Mn₂Pt₃Cu (#47) was studied in DFT-r2SCAN, where its nearest neighbours (Mn–Pt) equals 2.68 Å and its nearest neighbours (Pt–Cu) equals 2.68 Å. Within DFT-r2SCAN, Y₃Pt (#62) is found to have a nearest neighbours (Y–Pt) of 2.79 Å. BiIn4SnS8 (R3m) was studied in r2SCAN+rVV10, where its nearest neighbours (In–S) equals 2.55 Å, its nearest neighbours (Sn–S) equals 2.63 Å and its nearest neighbours (Bi–S) equals 2.84 Å. La₂Co₃NiSi₄ (#115) was studied in DFT-r2SCAN, where its nearest neighbours (Co–Si) equals 2.30 Å, its nearest neighbours (Ni–Si) equals 2.31 Å and its nearest neighbours (La–Si) equals 3.17 Å. Within DFT-r2SCAN, Ag₆Si₂O₇ (silver pyrosilicate) (#4) is found to have a nearest neighbours (Si–O) of 1.62 Å and a nearest neighbours (Ag–O) of 2.14 Å. Within DFT-r2SCAN, Mg₃Mo₂O₈(OH)₂ (#14) is found to have a nearest neighbours (O–H) of 0.96 Å, a nearest neighbours (Mo–O) of 1.74 Å and a nearest neighbours (Mg–O) of 2.00 Å. Within r2SCAN+rVV10, CH₃KO₄S (#14) is found to have a nearest neighbours (H–C) of 1.09 Å, a nearest neighbours (C–O) of 1.44 Å, a nearest neighbours (O–S) of 1.45 Å and a nearest neighbours (K–O) of 2.72 Å. Within DFT-r2SCAN, MgAg2In2 (Pmmn) is found to have a nearest neighbours (Ag–In) of 2.81 Å and a nearest neighbours (Mg–Ag) of 2.81 Å. Within DFT-r2SCAN, AgAu2Zn2 (P4/mbm) is found to have a nearest neighbours (Au–Zn) of 2.59 Å and a nearest neighbours (Ag–Zn) of 2.91 Å. P (phosphorus) (#53) was studied in r2SCAN+rVV10, where its nearest neighbours (P–P) equals 2.21 Å. Within DFT-r2SCAN, ErIrSi (#62) is found to have a nearest neighbours (Ir–Si) of 2.46 Å and a nearest neighbours (Er–Si) of 2.90 Å. Within DFT-r2SCAN, MgHf₂Nb (#123) is found to have a nearest neighbours (Hf–Nb) of 2.91 Å and a nearest neighbours (Mg–Hf) of 3.12 Å. Ca₆RuTe₂ (#189) was studied in r2SCAN+rVV10, where its nearest neighbours (Ca–Ru) equals 2.95 Å and its nearest neighbours (Ca–Te) equals 3.26 Å. Li7PaO6 (P1) was studied in DFT-r2SCAN, where its nearest neighbours (Li–O) equals 1.84 Å and its nearest neighbours (Pa–O) equals 2.16 Å. Within DFT-r2SCAN, Mn₂Al₅Ge₅ (#63) is found to have a nearest neighbours (Al–Ge) of 2.57 Å and a nearest neighbours (Mn–Ge) of 2.59 Å. Within DFT-r2SCAN, BaYb₂O₄ (#62) is found to have a nearest neighbours (Yb–O) of 2.21 Å and a nearest neighbours (Ba–O) of 2.70 Å. ThHfFe₂H₆ (#166) was studied in DFT-r2SCAN, where its nearest neighbours (Fe–H) equals 1.59 Å, its nearest neighbours (Hf–H) equals 2.07 Å and its nearest neighbours (Th–H) equals 2.44 Å. Within DFT-r2SCAN, Sc₁₂Fe₆Al (#204) is found to have a nearest neighbours (Fe–Fe) of 2.15 Å, a nearest neighbours (Sc–Fe) of 2.55 Å and a nearest neighbours (Sc–Al) of 3.16 Å. Na₂PaHfTe₄ (#10) was studied in r2SCAN+rVV10, where its nearest neighbours (Hf–Te) equals 2.95 Å, its nearest neighbours (Pa–Te) equals 3.08 Å and its nearest neighbours (Na–Te) equals 3.10 Å. Within DFT-r2SCAN, K₃SrF₇ (#8) is found to have a nearest neighbours (F–F) of 1.97 Å, a nearest neighbours (Sr–F) of 2.34 Å and a nearest neighbours (K–F) of 2.59 Å. Within DFT-r2SCAN, Sr₆Pd₂In (#71) is found to have a nearest neighbours (Pd–Pd) of 2.86 Å, a nearest neighbours (Sr–Pd) of 3.09 Å, a nearest neighbours (Pd–In) of 3.32 Å and a nearest neighbours (Sr–In) of 3.47 Å. Within r2SCAN+rVV10, HgHfCl₆ (#148) is found to have a nearest neighbours (Hf–Cl) of 2.45 Å and a nearest neighbours (Hg–Cl) of 2.67 Å. Within DFT-r2SCAN, gersdorffite-Pca21 (nickel arsenic sulfide) is found to have a nearest neighbours (As–S) of 2.28 Å and a nearest neighbours (Ni–S) of 2.34 Å. Within DFT-r2SCAN, BaYGa₃O₇ (#35) is found to have a nearest neighbours (Ga–O) of 1.79 Å, a nearest neighbours (Y–O) of 2.22 Å and a nearest neighbours (Ba–O) of 2.65 Å.